We ran HSE on a (11-20) film of BaGeAs (≈9-Å-thick layer) and found that its workfunction is 3.19 eV.
We ran vdW-DF3-opt1 on Cu$_8$Ge(100) (I4/mmm) (11.4-Å-thick slab) and found that its workfunction is 4.67 eV.
We ran r²SCAN on In$_2$Co(100) (Fddd) (5.2-Å-thick slab) and found that its workfunction is 4.10 eV.
When a sheet of ScGeTe$_3$ (P2$_1$/m) (number of layers: 1) is calculated with HSE, the workfunction is 5.48 eV.
We ran GGA-PBEsol on PdYAs$_2$(100) (P4/nmm) (12.0-Å-thick slab) and found that its workfunction is 4.03 eV.
When NiPt$_2$Fe$_3$(110) (P4/mmm) (5.6-Å-thick slab) is calculated with GGA-PBEsol, the workfunction is 5.08 eV.
When Sn$_4$AuIr(101) (P4/mmm) (3.8-Å-thick slab) is calculated with r²SCAN, the workfunction is 4.31 eV.
We ran GGA-PBEsol on Pd$_2$YSi(100) (Pnma) (3.6-Å-thick slab) and found that its workfunction is 4.08 eV.
When the (100) surface of SrMgPtGa2 (Imm2) (4.4 Å film) is calculated with HSE03, the workfunction is 2.80 eV.
When Th$_2$Ge(101) (I4/mcm) (11.6-Å-thick slab) is calculated with N12, the workfunction is 2.69 eV.
We ran LDA on a sheet of PtTaSe$_3$Te (Cm) (number of layers: 1) (remark: doubtful) and found that its workfunction is 4.57 eV.
We ran HSE on Nb$_2$HfSi$_2$(100) (P4/mbm) (13.6-Å-thick slab) and found that its workfunction is 4.06 eV.
We ran LDA on the (100) surface of ZrHgS2 (C2/c) (15.5 Å film) and found that its workfunction is 5.37 eV.
When the (100) surface of Co5Cu2 (Immm) (3.7 Å film) is calculated with AM05, the workfunction is 4.09 eV.
When ZnCoIr$_2$(11$\bar{2}$0) (R3m) (6.7-Å-thick slab) is calculated with r²SCAN (remark: doubtful), the workfunction is 4.44 eV.
We ran r²SCAN+D3(BJ) on a sheet of HfTe2 (R-3m) (2 layers) and found that its workfunction is 4.81 eV.
We ran AM05 on the (001) surface of HfNb2Sb (Cmcm) (3.6 Å film) and found that its workfunction is 3.27 eV.
We ran GGA-PBEsol on ZnAg$_4$Pd$_5$(110) (P4/mmm) (4.0-Å-thick slab) and found that its workfunction is 4.95 eV.
When GaRhLa(100) (P4/nmm) (6.4-Å-thick slab) is calculated with HSE12s, the workfunction is 3.02 eV.
We ran LDA on VP$_4$(001) (C2/c) (10.8-Å-thick slab) and found that its workfunction is 5.22 eV.
When CuNi$_3$Fe$_2$(110) (P4/mmm) (10.5-Å-thick slab) is calculated with GGA-PBEsol, the workfunction is 4.81 eV.
We ran GGA-PBEsol on Pd$_4$Te(010) (Fdd2) (9.9-Å-thick slab) and found that its workfunction is 4.65 eV.
We ran GGA-PBEsol on a (100) film of Hf$_3$Si (t ≈ 11 Å, outermost Hf atoms replaced with Ti) and found that its workfunction is 3.86 eV.
We ran GGA-PBEsol on the (10-10) surface of Sc2BiSe (R-3m) (5.7 Å film) and found that its workfunction is 3.65 eV.